1. the aqueous cleavage of the Si-H bond of Si(GeH3)3-H (a cluster model of SiGe) by HF2⁻ with NH4⁺, 3 further explicit waters, etchant at 1 mol/L, its parts already together, associative path: LC-ωPBE-D3(BJ)/SMD//B3LYP-D4 (remark: this method missed its lab check; the change with temperature is unreliable) lg(k/s⁻¹) per bond from Eyring theory at 80 °C and c(preassociated etchant) = 1 mol/L -2.1
2. HfO₂ in the orthorhombic Pbcn structure with 3.12% Si and 3.12% Ce substitution on the cation sublattice, stress-free, one quasi-random Hf30SiCeO64 cell: HSE06 on r²SCAN+rVV10 geometries (remark: not checked against measurements) relative energy with respect to the ferroelectric Pca2_1 phase -13.7 meV per formula unit
3. amorphous In-Ga oxide (In:Ga = 1:2), O atom (bonded to 2 In and 2 Ga; 3.06 Å from the defect) at an O vacancy (charge +2; the missing O was bonded to 2 Ga; nearest metals Ga at 2.2 Å, Ga at 2.7 Å, Ga at 2.9 Å, In at 3.4 Å and In at 3.5 Å): r2SCAN (remark: not checked against measurements; a learned potential made the glass; without the cell's charged background, about 0.2 eV higher per unit of positive charge; with the core hole its sign may differ) initial-state chemical shift of the O 1s binding energy from its mean in the defect-free film 0.79 eV, O 1s binding energy shift without final-state effects, relative to the same atom in the absence of the defect 0.15 eV
4. wurtzite GaN in P63mc, In on Ga's site next to interstitial Be, charge +2, Cs symmetry: r2SCAN mean Be–N distance (defect Be to 3 N neighbours) 1.659 angstrom, total magnetic moment (spin contribution) 0 μB
5. Al(C₂H₅)₂Cl at Al-terminated ZrAl₃(110) (D0₂₃ phase): rev-vdW-DF2 (remark: some starts fell apart, so it may be short-lived) adsorption zero-point energy difference, adsorbed minus free state -0.01 eV, adsorbate net charge from Bader charge analysis -1.16 e, ΔWF on adsorption, 1.47 nm² per adsorbate 0.00 eV, maximum harmonic vibrational wavenumber of the adsorbate 2983 1/cm
6. surface obtained by adding 1.2 F atoms per nm² to bare Mo(110), recoil ejection of MoF from the surface, kick along the outward normal to the group MoF as a whole with ligands that it shared with its neighbours, which has 10 Mo-Mo and 2 F-Mo bonds to the surface and whose Mo lies 1.48 Å below the highest atom, 0.84 nm² cell at 0 K, one trajectory after a recoil of 9.008 eV: r²SCAN molecular dynamics Δr_max of the slab atoms as the ejected MoF comes clear 0.20 angstrom
7. reaction Ir(MeCp)(chd)* → Ir(cyclo[CH2CHCHCHCHCH])(MeCp)* + H* on Ir(211) precovered with 7.7 NH per nm², 1.82 nm² cell, chd: 1,3-cyclohexadiene: RPBE//rev-vdW-DF2 (remark: an adsorbate's ring lies on the surface, and has nearly left its metal; the barrier may be far too high, as the path may not begin at the reactant's lowest pose; the barrier may be too low, as DFT didn't follow the whole path; DFT didn't follow the whole path; the reactant is unbound in this method, so this means little) Ea from the adsorbed reactant 1.57 eV
8. alpha-Al₂O₃ in #167, W_Al, net spin 3 μB at charge 0 and 2 μB at charge -1: HSE06 (remark: a lower electronic state was found; a lower state was found; such values missed their lab check) reorganisation energy λ for q = 0, starting at the q = -1 equilibrium geometry 1.46 eV, SHR in charge state 0, from the geometry of charge state -1 29, effective mode energy in charge state 0, one-dimensional 0/-1 configuration coordinate 42 meV, reorganisation energy λ for q = -1, starting at the q = 0 equilibrium geometry 1.19 eV, SHR in charge state -1, from the geometry of charge state 0 24, effective mode energy in charge state -1, one-dimensional 0/-1 configuration coordinate 39 meV
9. aqueous conversion of [Ru(SO4)(OH)(H2O)4]⁻ (octahedral, singlet, ligand bound by 1 sulfuryl O) to [Ru(SO4)(OH)(H2O)3]⁻ (octahedral, singlet, ligand bound by 2 sulfuryl O), balanced by liquid water; ligand, in any protonation state: sulfate: LC-ωPBE-D3(BJ)/SMD//B3LYP-D4 with no outer waters (remark: not checked against measurements) standard Gibbs free energy change at 25 °C 23.5 kJ mol⁻¹
10. monoclinic HfO2 in P21/c, Ti on Hf's site next to interstitial H, net spin 1 μB at charge 0 and 0 μB at charge -1, in a metastable form at charge 0: r2SCAN (remark: one charge is never the lowest (negative U); one vibration describes it poorly; such values missed their lab check) SHR in charge state 0, from the geometry of charge state -1 31, effective mode energy in charge state 0, one-dimensional 0/-1 configuration coordinate 86 meV, effective mode energy in charge state -1, one-dimensional 0/-1 configuration coordinate 67 meV
11. SiH₃ on 1 ML H-capped Si(111) (one H atop each top Si), coverage 0.87 per nm², reacted: SiH4 (with H from the surface, unbound): r²SCAN+rVV10 (remark: not checked against measurements; other products may be lower) reactive adsorption energy E_ads vs. gas-phase adsorbate (more negative = stronger binding) -0.67 eV
12. interstitial Hf in amorphous TiB₂, relaxed from the largest voids, mean over sites: RPBE on r²SCAN geometries (remark: the same calculation in r2SCAN missed its lab check; a learned potential made the glass; the glass settled further at some sites; other atoms move most in some hops; single hops understate the barrier to diffusion) migration barrier of the lowest-energy single hop, relative to its starting site 2.16 eV, E_sol(TS) of the lowest-barrier hop, ref. bulk Hf 1.89 eV
13. gaseous CH3CHF, name: 1-fluoroethyl radical: G0W0@ωB97X-D3(BJ)//ωB97X-D3(BJ) (remark: not checked against measurements) electron binding energy of occupied level 1, numbered downward from the highest with degenerate levels taken together 8.7 eV, electron binding energy of occupied level 2, numbered downward from the highest with degenerate levels taken together 13.4 eV, electron binding energy of occupied level 3, numbered downward from the highest with degenerate levels taken together 14.5 eV, electron binding energy of occupied level 4, numbered downward from the highest with degenerate levels taken together 14.6 eV, electron binding energy of occupied level 5, numbered downward from the highest with degenerate levels taken together 14.9 eV, electron binding energy of occupied level 6, numbered downward from the highest with degenerate levels taken together 15.9 eV
14. dissociation of adsorbed OC(O)CHC(O)O into adsorbed OC(O)CHCO and O on Pt(111): rev-vdW-DF2 (remark: this method missed its lab check) Ea from the adsorbed reactant 0.98 eV
15. InGaZnO₄ (amorphous, quench rate = 270 K/ps), O atom (bonded to 2 In and 2 Zn; 2.97 Å from the defect) at an O vacancy with one H 4.0 Å away (charge +1; as H on metal; the missing O was bonded to 1 In and 2 Zn; the metals nearest to the vacant site are Zn at 1.8 Å, In at 2.2 Å, Zn at 2.3 Å, In at 2.8 Å and Ga at 3.1 Å): HSE06 on r²SCAN geometries (remark: such values missed their lab check; a learned potential made the glass; includes a lasting rearrangement of the glass) ¹⁷O quadrupolar coupling constant C_Q 1.97 MHz
16. 2H-AlN, Ge_Al–S_N complex, charge +1, spin 1/2, about Cs symmetry, nucleus: Al with 4 N at 1.87 to 1.90 Å, 3.21 Å from the atom with the most spin, mean of 2 alike: r²SCAN on HSE06 geometries (remark: this charge is never the stable one; the isotropic part lacks core polarization) ²⁷Al Fermi contact coupling A_iso 13.6 MHz, axial part b of the aluminum-27 hyperfine interaction (A∥ = A_iso + 2b) 1.42 MHz
17. InF₃ surface with (011̄2) orientation, ligand transfer F* + HBr → Br* + HF, which hands Br to a top In atom (originally bonded to 6 F), 1.17 nm² cell: rev-vdW-DF2//r²SCAN+rVV10 (remark: not checked against measurements) adsorption energy before reaction (negative if bound) -0.33 eV, E_rxn, isolated reactants to isolated products -0.54 eV, reaction energy with products still adsorbed, relative to the separated reactants -1.06 eV, energy to desorb the gaseous product 0.53 eV
18. gallium zinc oxide (amorphous, 5 Ga per 1 Zn), Ga atom (bonded to 4 O; to 5 O without the defect; 3.95 Å from the defect) at an O vacancy (charge 0; the missing O was bonded to 2 Ga and 1 Zn; nearest metals Ga at 1.3 Å, Zn at 1.8 Å, Ga at 2.4 Å, Ga at 2.9 Å and Zn at 3.5 Å): LAK on r²SCAN geometries (remark: such values missed their lab check; a learned potential made the glass) ⁷¹Ga quadrupolar coupling constant C_Q 37.0 MHz
19. amorphous mixed oxide of indium, gallium and zinc in the atomic proportions 2:1:1, In atom (with a share of the trapped electrons; neighbours O at 2.18, 2.22, 2.24 and 2.34 Å; nearest metal In at 2.88 Å; 2.0 Å from the defect) at an O vacancy holding one H (charge -1; as H on metal; the missing O was bonded to 3 In and 1 Zn; nearest metals Zn at 1.7 Å, In at 1.9 Å, In at 2.0 Å, In at 2.4 Å and Ga at 3.7 Å): HSE06 ΔSCF on r²SCAN geometries (remark: not checked against measurements; a learned potential made the glass; it may ionize in a larger cell; metals trap two of the electrons, and in HSE06 such forms are almost never as stable as charge +1; without the cell's charged background, about 0.2 eV higher per unit of positive charge) In 3d core-level binding energy shift relative to the In average in the defect-free film -0.79 eV
20. AlOs in #221, free-standing 3.03 nm thick (111) film, 35 atomic layers, both faces Al-terminated, 300 K, current along [1-21]: PBEsol on rescaled r²SCAN geometries (remark: not checked against measurements) conductance per unit width in the ballistic limit 33.9 G₀/nm, conductance per unit cross-section in the ballistic limit 0.868 ×10¹⁵ S/m², ballistic conductance per unit area relative to bulk 0.629, conductivity ratio σ/σ_bulk assuming equal, constant relaxation times 0.398
21. In on Al's site near the interface of amorphous Al2O3 on amorphous InGa3Zn2O8, 1.3 Å into the amorphous Al2O3 from interface 2, at a site bonded to 4 O: HSE06 (remark: one site in one model) net spin moment, q = 0 0.00 μB, nearest-neighbour distance of the In atom (In–O), q = 0 1.990 angstrom, IAO charge of the In atom, charge state 0 1.25 e
22. elementary step Ta(CH₃)₃Cl₂* → Ta(CH₃)₂Cl₂* + CH₃* over the Al termination of Al₃Ta(110) in the presence of preadsorbed tantalum (17.9 atoms/nm²), 1.4 nm² cell: rev-vdW-DF2 (remark: this method missed its lab check on clean surfaces' barriers; it binds differently on the clean surface; DFT didn't follow the whole path; the clean surface's value is doubtful; further bonds break past the saddle) coverage-induced shift of the transition-state energy from its clean-surface value, both relative to the gas phase -4.94 eV
23. gallium zinc oxide (amorphous, 1 Ga per 1 Zn), O atom (bonded to 1 Ga and 2 Zn; 2.60 Å from the defect) at interstitial H (charge -1; as H on metal; nearest metals Zn at 1.7 Å, Ga at 1.8 Å, Zn at 2.6 Å, Ga at 2.7 Å and Zn at 2.7 Å): r2SCAN (remark: such values missed their lab check; a learned potential made the glass; usually not the lowest form at this charge; the sign means little, as η is near 1) ¹⁷O quadrupolar coupling constant C_Q -3.41 MHz, electric-field-gradient (EFG) asymmetry η 0.94
24. Ru(0001), with a quarter layer of O in hcp hollows (2×2), band of the rock of CH3 bonded to Al and Ru (the lower in wavenumber of 2 such; one mode per cell) at the reacting site after the step AlMe3 → AlMe2* + Me*, 1.0 nm² cell: r²SCAN+rVV10 (remark: the product may have lower forms) contribution of the assigned motion to the band 40 %
25. vapor-phase ligand metathesis of TaH₃(CH₃O)₂ with SiH₄ giving TaH₄(CH₃O) and SiH₃OCH₃: PW6B95-D3(BJ)//ωB97X-D3(BJ) (remark: not checked against measurements; the saddle lies below the separated products) Δ‡H at 298 K (singlet PES, referenced to separated reactants) 48.3 kJ mol⁻¹
26. amorphous Ga-Zn oxide (Ga:Zn = 2:1), Ga atom (neighbours O at 1.81, 1.82, 1.89 and 2.05 Å; nearest metal Zn at 2.81 Å; 2.94 Å from the defect) at an O vacancy (charge +2; the missing O was bonded to 2 Ga and 1 Zn; nearest metals Zn at 2.4 Å, Ga at 2.5 Å, Ga at 2.8 Å, Ga at 2.9 Å and Zn at 3.3 Å): HSE06 on r²SCAN geometries (remark: such values missed their lab check; a learned potential made the glass) ⁷¹Ga quadrupolar coupling constant C_Q 35.3 MHz, electric-field-gradient (EFG) asymmetry η 0.65
27. rhombohedral AlLaO₃, N_O–Hᵢ complex, in its lowest form at each charge: r2SCAN (remark: the pair may not be bound; not checked against measurements) E(0/-2) - E_VBM 4.28 eV
28. Co segregated to the coincidence interface between Cu(111) and Mo(110), one solute atom per 1.11 nm², matched at 10:8 surface cells, rotated by 5.3°, Mo strained by 0.3% and -1.7%: PBEsol (remark: not checked against measurements; an idealized interface, with no sites tried inside the Mo) energy change on moving the solute from a substitutional site in bulk Cu to the most stable segregation site -0.37 eV
29. diamond-cubic Ge in Fd-3m, Au on Ge's site, in its lowest form at each charge: HSE06 (remark: the spin is unsure; a charge isn't stable at this strain) defect level (0/-1) above Ev with -2% biaxial strain in the (001) plane, in the energetically preferred orientation -0.005 eV, defect level (0/-1) above Ev with +2% biaxial strain in the (001) plane, in the energetically preferred orientation -0.160 eV
30. amorphous mixed oxide of indium, gallium and zinc in the atomic proportions 1:3:6, Zn atom (bonded to 4 O; 3.80 Å from the defect) at interstitial H (charge -1; as a hydroxyl; nearest metals Zn at 2.2 Å, Zn at 2.4 Å, Ga at 2.4 Å, Zn at 2.7 Å and Zn at 2.8 Å): HSE06 on r²SCAN geometries (remark: such values missed their lab check; a learned potential made the glass; metals trap two of the electrons, and in HSE06 such forms are almost never as stable as charge +1; includes a lasting rearrangement of the glass) ⁶⁷Zn NQCC (C_Q) 27.3 MHz
31. reaction Al(CH3)* → Al* + CH3* on Al-terminated Al3Ti(110) precovered with 10.7 C per nm², 1.4 nm² cell: rev-vdW-DF2 (remark: this method missed its lab check on clean surfaces' barriers; the surface itself rearranges; the layer rearranges into a lower form than its reference; the layer has a lower arrangement that the search missed; the saddle has no imaginary mode on a rigid slab; may include a further rebuilding of the surface) Ea,rev (from separately adsorbed products) 0.78 eV
32. Al₃Ni₂ in #164, In_Al, the lowest of the inequivalent sites, rich limits set by the pure elements or spontaneous vacancies, ignoring other compounds: RPBE on r²SCAN geometries (remark: not checked against measurements) solution energy of In under Ni-rich conditions, relative to bulk In 0.07 eV, solution energy of In under Al-rich conditions, relative to bulk In 1.06 eV